{"compound": "VCr2AlO6", "space_group": "R3", "method": "BLYP", "remark": "not the ground state; doubtful: it includes the strain energy of another functional's geometry", "enthalpy of formation [eV/atom]": -2.56}
{"compound": "HfTiGe2O8", "space_group": "I-4m2", "method": "DFT-LDA", "remark": "doubtful: it includes the strain energy of another functional's geometry", "enthalpy of formation [eV/atom]": -2.71}
{"compound": "HfZrSi2O8", "space_group": "Pmmm", "method": "GGA-PBE", "remark": "doubtful: it includes the strain energy of another functional's geometry", "enthalpy of formation [eV/atom]": -2.74}
{"compound": "Y5GaN6", "space_group": "P-6m2", "method": "DFT-LDA", "enthalpy of formation [eV/atom]": -1.62}
{"compound": "Ti4NbN5", "space_group": "Immm", "method": "DFT-LDA", "remark": "doubtful: it includes the strain energy of another functional's geometry", "enthalpy of formation [eV/atom]": -2.00}
{"compound": "B2 WMo", "method": "DFT-LDA", "enthalpy of formation [eV/atom]": -0.01}
{"compound": "Ti2N2O", "space_group": "Cmc21", "method": "GGA-PBEsol", "enthalpy of formation [eV/atom]": -1.92}
{"compound": "TiZrO4", "space_group": "R-3m", "method": "r²SCAN", "enthalpy of formation [eV/atom]": -3.40, "experiment": "TiZrO4 (Pbcn): formation enthalpy -2024.1 kJ/mol (298 K)"}